DFT results

[RPBE ΔSCF on r²SCAN+rVV10 geometries] clean W(110) surface, Co atom (in C5H5Co; bonded to 5 C, and to 4 W of the surface) of the adsorbed product of the step Co(C5H5)(CO)* → Co(C5H5)* + CO* (earlier: CoCp(CO)2 dissociates at its bond to CO), adsorption density 0.88 nm⁻² (remark: its lab check passed, but had no case like this; its calibration, in a metal, may not carry over; the product may have lower forms; less sure for a transition metal in a compound): Co 2p3/2 binding energy (referenced to the Fermi level, calibrated to one measured line) = 778.76 eV
[r²SCAN ΔSCF on r²SCAN+rVV10 geometries] clean Co(0001) surface, surface Co atom (bonded to 9 Co, and to Se of the adsorbate; 0.1 Å above the adsorbate-free surface's top heavy atom; one of 3 alike) beside reacted H2Se (split into Se (on Co) and 2 × H (on Co)), adsorption density 1.19 nm⁻² (remark: its lab check passed, but had no case like this; its calibration, in a metal, may not carry over; other products may be lower; about the mean of a spin-split line): Co 2p3/2 binding energy (referenced to the Fermi level, calibrated to one measured line) = 778.29 eV